Calculated properties

We ran PBE0-D3(BJ)/SMD//B3LYP-D4 on the aqueous cleavage of the Zn-O bond of Zn(OH)(H₂O)₂-OSn(OH)₃ (a cluster model of an oxide of In, Ga, Zn or Sn, such as IGZO or ITO) by oxalic acid (3 additional explicit water molecules, 1 M etchant, pathway in which the metal first binds the incoming group) (remark: this method missed its lab check; the change with temperature is unreliable; the metal has fewer neighbors than in many solids, so may react far more easily than its film; the metal may hold too few waters; ωB97M-V's barriers on metals are below measured ones; forms with a further bridge, which can be much lower, were left out) and found that its log10 of the Eyring rate constant per bond (s⁻¹) at 80 °C and 1 M etchant is 10.8.
We ran LC-ωPBE-D3(BJ)/SMD//B3LYP-D4 on H₃PO₄-aided aqueous hydrolysis of Si-O in Si(C₆H₅)(OH)₂-OSiH₃, a cluster model of a low-κ film or a silane monolayer (with 3 extra explicit water molecules and 1 M etchant, via an associative route) (remark: this method missed its lab check; in ωB97M-V/SMD it lies below a neighboring minimum, so is no barrier from that side) and found that its ΔG(TS2, 2 H transfers) vs. separated reactants at 25 °C is 77.4 kJ/mol and its Gibbs free energy change from the isolated reactants to the third transition state (coupled Si-O cleavage and H transfer) at 25 °C is 75.1 kJ/mol.
We ran r2SCAN-D4//ωB97X-D3(BJ) on the gas-phase dissociative ionization e⁻ + Ti(C5Me5)H3 → TiH3⁺ (rearranged) + C5Me5 + 2 e⁻ (remark: not checked against measurements) and found that its thermochemical threshold at 0 K is 11.12 eV.
When NH2 adsorbed on bare NiO(100) (coverage 0.73 per nm², intact) is calculated with r2SCAN+rVV10 (remark: no Hubbard U), the shortest bond length between an N atom of the adsorbate and an Ni atom of the surface is 1.85 Å and the largest N-H bond length change, adsorbed minus free molecule is -0.011 Å.
When the gas-phase dissociative ionization e⁻ + BMe2(CH2SiMe3) → BMe(CH2SiMe3)⁺ + CH3 + 2 e⁻ is calculated with PBE0-D3(BJ)//ωB97X-D3(BJ) (remark: not checked against measurements), the thermochemical threshold at 0 K is 9.75 eV.
We ran PBEsol on the band of the Hf-Cl stretch of Cl bonded to Hf (the higher in wavenumber of 2 such; one mode per cell) at the reacting site after the step S-H* + HfCl4 → S-HfCl3* + HCl on SH/H-terminated Ge(100)-(2×1) (one of each per dimer, all SH on the same side of the dimer row) (supercell cross-section 1.3 nm²) (remark: not checked against measurements; the product may have lower forms; rough, from few k-points) and found that its IIR per cell (in-plane, x + y) is 6.8 km/mol.
We ran rev-vdW-DF2 on the reaction Hf(NH2)(Cp)* + H* → Hf(NH2)* + CpH* on Hf/N-terminated HfN(100) (remark: this method missed its lab check; close to its periodic image, so may depend on the cell's size; a lower minimum lies just before the saddle; only an estimate, as no saddle converged) and found that its ETS − EIS, with the reactants adsorbed separately as the initial state is 2.18 eV.
We ran HSE06 ΔSCF on r2SCAN geometries on an In atom (with a share of the trapped electrons; neighbours O at 2.07, 2.22, 2.23 and 2.34 Å; H at 1.70 Å; nearest metal Ga at 2.88 Å; 1.7 Å from the defect) at an O vacancy with one H 2.3 Å away (charge -1; as H on metal; the missing O was bonded to 4 In; the metals nearest to the vacant site are Ga at 1.6 Å, In at 2.2 Å, In at 2.3 Å, In at 2.6 Å and In at 3.7 Å) in amorphous oxide of In and Ga in the atomic ratio 3:1 (remark: not checked against measurements; a learned potential made the glass; it may ionize in a larger cell; metals trap two of the electrons, and in HSE06 such forms are almost never as stable as charge +1; without the cell's charged background, about 0.2 eV higher per unit of positive charge) and found that its ΔBE(In 3d) relative to the In mean in the defect-free film is 0.25 eV.
When the reaction WOCl4(g) + 3/2 chd(g) → W(s) + 4/3 C6H6(g) + CO(g) + 4 HCl(g) (chd: 1,3-cyclohexadiene) is calculated with ωB97M-V with measured sublimation enthalpies (remark: this method missed its lab check), the ΔrH(298 K) is 1.00 eV.
We ran PBEsol on rescaled r2SCAN geometries on an additional C atom in a-W₆₄B₂₀N₁₆ (mean over sampled cells, zero-point vibrations neglected) (remark: not checked against measurements; a cell of the glass isn't fully settled; a site's energy may be too low, if the glass itself settled; a most stable site has a host atom moved to another place, and a lower one may have been missed; a learned potential made the glass) and found that its heat of solution per atom at the most favorable site, relative to diamond is -0.50 eV.
When La,H-codoped polar orthorhombic Hf₀.₅Zr₀.₅O₂ (Pca2₁) with La on 6.25% of cation sites and H on 3.12% of anion sites (zero stress, single Hf₁₅Zr₁₅La₂O₆₂H₂ SQS, homogeneous polarization switching via Pbcm, O ions crossing the cation planes) is calculated with r2SCAN+rVV10, the anion switching displacement relative to the cations (mean) is 0.712 Å and the effective charge per anion over the polarisation reversal path is -1.96 e.
We ran r2SCAN+rVV10//rev-vdW-DF2 on the dissociation of adsorbed IrCl(CO)₃ into adsorbed IrCl(CO)₂ and CO on the Al/Ir-terminated IrAl(110) surface bearing 5.9 Cl atoms per nm² (cell cross-section 1.02 nm^2) (remark: the same calculation in rev-vdW-DF2 missed its lab check on clean surfaces' barriers; the surface itself rearranges; the layer rearranges into a higher form than its reference, and a lower one may exist; further bonds break past the saddle) and found that its ETS − E(gas-phase reactant) is -1.93 eV and its TS energy shift, covered minus clean surface, gas-referenced is 1.41 eV.
We ran RPBE on the Si adatom on the terminating Si layer of C49-structured ZrSi₂(130) (non-reconstructed surface, lowest-γ termination) (remark: not checked against measurements; this ideal face wouldn't be stable in equilibrium) and found that its effective formation energy for the stoichiometric composition of the bulk at 300 °C, relative to that bulk is -0.35 eV.
We ran LAK on r2SCAN geometries on an O atom (bonded to 2 Ga and 1 Zn; 3.73 Å from the defect) at interstitial H (charge +1; as a hydroxyl; nearest metals Ga at 2.4 Å, Zn at 2.6 Å, Ga at 2.6 Å, Zn at 3.1 Å and Ga at 3.1 Å) in amorphous Ga-Zn oxide (Ga:Zn = 5:1) (remark: such values missed their lab check; a learned potential made the glass; includes a lasting rearrangement of the glass) and found that its ¹⁷O C_Q is 5.69 MHz.
We ran HSE06 on the vacancy-H pair (V_{O}–Hᵢ) in HfZrO₄ [Pc, #7] (on the O sublattice with 2 Hf and 1 Zr neighbours, average bond length 2.11 Å, total magnetization 1 μB for q = +2 and 0 μB for q = +1, in a metastable structure at q = +1) (remark: one charge is never the lowest (negative U); the pair isn't bound at some charges) and found that its mass-weighted structural difference ΔQ = (Σ mi ΔR_i²)^½ between charge states +2 and +1 is 2.92 amu^½ Å and its largest atomic displacement between the +2 and +1 charge states is 0.13 Å.
When a Ga atom (bonded to 5 O; 3.52 Å from the defect) at interstitial H (charge -1; as H on metal; nearest metals Ga at 1.6 Å, Ga at 2.3 Å, Ga at 3.0 Å, Ga at 3.1 Å and Ga at 3.2 Å) in am-Ga₂O₃ is calculated with LAK on r2SCAN geometries (remark: such values missed their lab check; a learned potential made the glass; usually not the lowest form at this charge), the C_Q (e²qQ/h) of ⁷¹Ga is -25.1 MHz.
When heavily Ge-doped In₂O₃ (Ia-3) with 1.56% substitution on the In sublattice (4.8×10²⁰ cm⁻³) (ordered array of neutral impurities, 6 nearest-neighbor O, pure host's r2SCAN lattice, local symmetry -3, spin-orbit coupling neglected) is calculated with r2SCAN (remark: the same calculation in HSE06 missed its lab check; another form is close in energy, and other methods may prefer it), the calculated bandgap shift upon doping, measured between the host-like band edges is -0.053 eV.
We ran rev-vdW-DF2//r2SCAN+rVV10 on Si₂Cl₆ on clean AlN(101̄0) (coverage 1.08 per nm², reacted: split into Si2Cl4 (on Al and N) and 2 × Cl (on Al), 2 Si-Cl bonds opened) (remark: not checked against measurements; other products may be lower) and found that its reactive adsorption energy E_ads vs. gas-phase adsorbate (more negative = stronger binding) is -5.93 eV.
When O vacancy in the vicinity of the a-SiO₂/a-ZrO₂ interface (site in the amorphous ZrO₂ film, 1.3 Å off interface 2, CN = 3 (Zr)) is calculated with HSE06 (remark: one site in one model; the glass itself may hold the carrier; the defect moves or rebonds away from this site; a nearby site is lower; a lower state of another sort isn't counted; a lower structure may be missing; this method missed its lab check; includes rebonding), the mass-weighted atomic displacement on charge capture or emission, ΔQ (+2/0) is 18.2 amu^½ Å.
We ran r2SCAN+rVV10 on the reaction Si-Si + HCl → Si-Cl + H-Si of one molecule with one Si-Si bond in Si₄₀O₇₀ model of amorphous SiOₓ with x = 1.75 (at one 2.35 Å bond picked for a low transition state, with the attacked Si bonded to 3 O and 1 Si, and the leaving Si to 3 O and 1 Si at angles of 102°, 103° and 132° to the bond, with the molecule beside it, before it reacts) (remark: the glass is a bond-switching model) and found that its Bader atomic charge Q of the attacked silicon centre is 2.57 e, its AIM charge on the departing silicon atom is 2.34 e, its AIM charge on the chlorine atom from the reactant molecule is -0.35 e and its Bader charge of the transferred hydrogen is 0.35 e.
When the gas-phase dissociative ionization e⁻ + GaCl3(SMe2) → GaCl3 + Me2S⁺ + 2 e⁻ is calculated with CCSD(T)//ωB97X-D3(BJ) (remark: not checked against measurements), the thermochemical threshold at 0 K is 9.80 eV.
When a freestanding rutile-type SnO₂ (P42/mnm) nanosheet with (100) faces and a thickness of 6 cation layers (p(2×1), both faces with 2 O replaced by 2 F apiece, per 30 Å² cell) is calculated with r2SCAN+rVV10 (remark: not checked against measurements), the mean QTAIM charge of the cations in cation plane 1 from the surface (top and bottom averaged) is 2.68 e, the mean QTAIM charge of the cations in cation plane 2 from the surface (top and bottom averaged) is 2.60 e and the mean QTAIM charge of the cations in cation plane 3 from the surface (top and bottom averaged) is 2.60 e.
When a (0001) slab in vacuum with 7 cation layers cleaved from bulk wurtzite ZnO (space group P6_3mc) (2×2 cell, with 2 × (OH⁻ added on the positive face and H⁺ added on the negative face), doped with 2 N for O and 1 O vacancy per 36 Å² cell, dopants in the outermost cation layer at the polarization's negative face) is calculated with r2SCAN+rVV10 (remark: not checked against measurements), the mean number of cations bound to NH is 3, the mean bond length of NH is 1.91 Å, the mean Bader charge of NH is -0.99 e, the shortest distance from O vacancy to N is 3.21 Å, the min. N–N pair distance is 3.17 Å and the mean per-bond change in bond vector at large distances from the dopants is 0.00 Å.
When NiCl adsorbed on Ni-terminated δ-Ni2Si(100) (axes b < a < c) precovered with 3.8 N(CH3)2 per nm² (1.05 nm² cell) is calculated with rev-vdW-DF2 (remark: the layer rearranges into a higher form than its reference, and a lower one may exist), the closest Ni(ads)–Si(surf) contact is 2.29 Å, the minimum Ni-Ni bond length between adsorbate and surface is 2.32 Å, the closest Cl(ads)–Ni(surf) contact is 2.25 Å and the d(Ni–Cl) in the adsorbate is 2.18 Å.